Calculated properties

We ran r2SCAN+D3(BJ)+SOC on HgGaI4 (P-1, No. 2) and found that its formation energy from the elements is -0.73 eV/atom. When Hg3Ga3Sb2AsTe3 (Cm, No. 8) is calculated with MACE-MPA-0 (machine-learned potential), the bulk modulus K is 40 GPa. When SrRu2GeAs (I4mm, No. 107) ((001) in-plane biaxial strain of +3%) is calculated with DFT-LDA, the volume is 18.9 Å³ per atom. When Sb2S5 (Fdd2, No. 43) is calculated with DFT (PBEsol) (remark: without LO-TO splitting), the maximum zone-center phonon frequency (no LO-TO splitting) is 473 1/cm. When Au2As (Immm, No. 71) is calculated with DFT (PBEsol), the density of states within about 0.2 eV of the Fermi energy is 0.329 states/eV per atom, the Fermi-surface average of vF is 8.280 10⁵ m/s, the ħω_p (directional average) is 5.738 eV and the direction-averaged resistivity scaling figure of merit (ρ0λ) is 13.03 10⁻¹⁶ Ω m². When CuZn2Al (I-4m2, No. 119) is calculated with HSE06 hybrid DFT, the volume is 14.3 Å³ per atom. When A15 V3Sn (uniaxial strain ε = -1.5% along [110]) is calculated with DFT (PBEsol) (remark: without LO-TO splitting), the maximum zone-center phonon frequency (no LO-TO splitting) is 270 1/cm. When Cu2ZrSe3 (C2/m, No. 12) is calculated with r2SCAN meta-GGA, the calculated energy band gap is 0.56 eV.